Computed values

* Mo thermal ALD on Mo(110) with Mo(C6H6)2 as the precursor and H2O as the co-reactant, doses: 10 Pa for 2 s then 100 Pa for 10 s, with 5 s purges: a mean-field microkinetic model on RPBE//rev-vdW-DF2 (worse than guessing on published processes) (remark: this model missed its lab check; the model has no sink for the precursor's carbon, so any that stays limits growth; saturation is unsure, as dense layers rebuild the surface; unlimited, CVD-like growth from an endless supply of gas) net per-cycle Mo growth at 100 °C 6.9 atoms/nm²